Calculations on an O atom (bonded to 2 In and 1 Ga; 2.63 Å from the defect) at an O vacancy (charge 0; the missing O was bonded to 1 In, 1 Ga and 1 Zn; nearest metals Ga at 1.5 Å, Zn at 1.6 Å, In at 2.1 Å, In at 3.2 Å and In at 3.4 Å) in amorphous indium gallium zinc oxide with an atomic ratio of In:Ga:Zn = 4:2:3 with r2SCAN meta-GGA (remark: such values missed their lab check; a learned potential made the glass) yield a quadrupole coupling C_Q of ¹⁷O of 5.56 MHz and a field-gradient asymmetry η of 0.30.
With LAK on r2SCAN geometries, we obtain for an O atom (bonded to 1 In and 2 Zn; to 1 In, 1 Ga and 2 Zn without the defect; 3.46 Å from the defect) at an O vacancy holding one H (charge -1; as H on metal; the missing O was bonded to 1 In, 2 Ga and 1 Zn; nearest metals Zn at 1.6 Å, In at 2.0 Å, Ga at 2.3 Å, In at 3.2 Å and Ga at 3.4 Å) in amorphous InGaZnO4 with a low mass density of 5.24 g cm⁻³ (remark: such values missed their lab check; a learned potential made the glass; it may ionize in a larger cell; metals trap two of the electrons, and in HSE06 such forms are almost never as stable as charge +1) a quadrupole coupling C_Q of ¹⁷O of 3.99 MHz.
Calculations on an O atom (bonded to 1 Ga and 2 Zn; 2.88 Å from the defect) at an O vacancy holding one H (charge +1; as H on metal; the missing O was bonded to 1 In, 1 Ga and 2 Zn; nearest metals Zn at 1.9 Å, Ga at 1.9 Å, In at 2.2 Å, Zn at 2.4 Å and In at 3.4 Å) in amorphous indium gallium zinc oxide with an atomic ratio of In:Ga:Zn = 1:1:2 with r2SCAN meta-GGA (remark: such values missed their lab check; a learned potential made the glass) yield a quadrupole coupling C_Q of ¹⁷O of 4.68 MHz and a field-gradient asymmetry η of 0.72.
With r2SCAN meta-GGA, we obtain for an O atom (bonded to 2 Ga and 1 Zn at 1.84 to 2.01 Å) in amorphous indium gallium zinc oxide with an atomic ratio of In:Ga:Zn = 2:1:1 (non-defective cell, melt-quench realization 6) (remark: such values missed their lab check; a learned potential made the glass) a quadrupole coupling C_Q of ¹⁷O of 4.65 MHz and a field-gradient asymmetry η of 0.86.
Calculations on an O atom (bonded to 2 In and 2 Zn at 1.94 to 2.20 Å) in amorphous indium-zinc oxide (1:2 In:Zn) (non-defective cell, melt-quench realization 2) with r2SCAN meta-GGA (remark: such values missed their lab check; a learned potential made the glass; the sign means little, as η is near 1) yield a quadrupole coupling C_Q of ¹⁷O of -1.31 MHz and a field-gradient asymmetry η of 0.96.
Calculations on an O atom (bonded to 1 In and 2 Ga at 1.84 to 2.18 Å) in amorphous indium gallium zinc oxide with an atomic ratio of In:Ga:Zn = 3:1:2 (non-defective cell, melt-quench realization 3) with r2SCAN with semicore states (remark: such values missed their lab check; a learned potential made the glass) yield a quadrupole coupling C_Q of ¹⁷O of 5.02 MHz.
With HSE06 on r2SCAN geometries, we obtain for an O atom (bonded to 3 Ga; 2.87 Å from the defect) at an O vacancy (charge 0; the missing O was bonded to 2 Ga and 2 Zn; nearest metals Ga at 1.5 Å, Ga at 1.7 Å, Zn at 2.5 Å, Zn at 2.6 Å and Ga at 3.3 Å) in amorphous Ga-Zn oxide (Ga:Zn = 5:1) (remark: such values missed their lab check; a learned potential made the glass) a quadrupole coupling C_Q of ¹⁷O of 4.13 MHz.
Calculations on an O atom (bonded to 4 In at 2.14 to 2.20 Å) in amorphous In-Ga-Zn oxide (In:Ga:Zn = 3:1:1) (defect-free, quenched sample 2) with HSE06 on r2SCAN geometries (remark: such values missed their lab check; a learned potential made the glass; the sign means little, as η is near 1) yield a quadrupole coupling C_Q of ¹⁷O of -1.84 MHz.
Calculations on an O atom (bonded to 1 Ga and 3 Zn at 1.87 to 2.03 Å) in amorphous Ga-Zn oxide (Ga:Zn = 1:5) (defect-free, quenched sample 1) with r2SCAN with semicore states (remark: such values missed their lab check; a learned potential made the glass; the sign means little, as η is near 1) yield a quadrupole coupling C_Q of ¹⁷O of 2.50 MHz.
Calculations on an O atom (bonded to 2 Ga and 1 Zn; 2.91 Å from the defect) at interstitial H (charge +1; as a hydroxyl; nearest metals Ga at 2.3 Å, Ga at 2.5 Å, Zn at 2.6 Å, In at 2.7 Å and Zn at 3.2 Å) in amorphous indium gallium zinc oxide with an atomic ratio of In:Ga:Zn = 2:2:1 with LAK on r2SCAN geometries (remark: such values missed their lab check; a learned potential made the glass) yield a quadrupole coupling C_Q of ¹⁷O of 5.43 MHz.
With r2SCAN meta-GGA, we obtain for an O atom (bonded to 1 In and 2 Ga; 3.50 Å from the defect) at interstitial H (charge -1; as H on metal; nearest metals Ga at 1.7 Å, Ga at 1.8 Å, Ga at 2.3 Å, Ga at 2.8 Å and In at 3.3 Å) in amorphous In-Ga oxide (In:Ga = 1:5) (remark: such values missed their lab check; a learned potential made the glass; usually not the lowest form at this charge) a quadrupole coupling C_Q of ¹⁷O of 5.57 MHz and a field-gradient asymmetry η of 0.24.
With HSE06 on r2SCAN geometries, we obtain for an O atom (of a hydroxyl; neighbours Zn at 2.05 Å (which has 4 O), In at 2.10 Å (6 O), In at 2.54 Å (6 O); H at 0.971 Å; 0.97 Å from the defect) at interstitial H (charge +1; as a hydroxyl; nearest metals Zn at 2.2 Å, Zn at 2.5 Å, In at 2.6 Å, In at 2.7 Å and Ga at 2.9 Å) in amorphous In-Ga-Zn oxide (In:Ga:Zn = 5:1:6) (remark: such values missed their lab check; a learned potential made the glass) a quadrupole coupling C_Q of ¹⁷O of -6.23 MHz and a field-gradient asymmetry η of 0.33.
Calculations on an O atom (bonded to 1 In and 3 Zn; 3.16 Å from the defect) at interstitial H (charge -1; as H on metal; nearest metals Zn at 1.7 Å, Zn at 1.9 Å, In at 2.5 Å, Zn at 2.6 Å and Zn at 2.7 Å) in amorphous In-Zn oxide (In:Zn = 1:5) with r2SCAN meta-GGA (remark: such values missed their lab check; a learned potential made the glass; usually not the lowest form at this charge) yield a quadrupole coupling C_Q of ¹⁷O of 1.97 MHz and a field-gradient asymmetry η of 0.81.
Calculations on an O atom (bonded to 3 Ga; 3.43 Å from the defect) at an O vacancy holding two H (charge +2; as one H on metal and a hydroxyl; the missing O was bonded to 3 Ga; nearest metals Ga at 1.8 Å, Ga at 1.9 Å, Ga at 2.2 Å, Ga at 2.8 Å and Ga at 2.9 Å) in amorphous Ga2O3 (a-Ga2O3) with HSE06 on r2SCAN geometries (remark: such values missed their lab check; a learned potential made the glass) yield a quadrupole coupling C_Q of ¹⁷O of 5.23 MHz.
With HSE06 on r2SCAN geometries, we obtain for an O atom (bonded to 2 In and 2 Zn at 2.04 to 2.22 Å) in amorphous indium-zinc oxide (2:1 In:Zn) (non-defective cell, melt-quench realization 1) (remark: such values missed their lab check; a learned potential made the glass) a quadrupole coupling C_Q of ¹⁷O of 3.83 MHz.
Calculations on an O atom (bonded to 2 In and 1 Ga; 2.03 Å from the defect) at interstitial H (charge +1; as a hydroxyl; nearest metals In at 2.7 Å, In at 2.7 Å, In at 2.9 Å, Ga at 2.9 Å and In at 3.0 Å) in amorphous indium-gallium oxide (1:1 In:Ga) with r2SCAN meta-GGA (remark: such values missed their lab check; a learned potential made the glass; the sign means little, as η is near 1) yield a quadrupole coupling C_Q of ¹⁷O of -3.73 MHz and a field-gradient asymmetry η of 0.91.